Computed values

When Y$_6$AsPSe$_4$ (No. 12) is calculated with HSE06, the mean atomic volume is 24 Å^3/atom.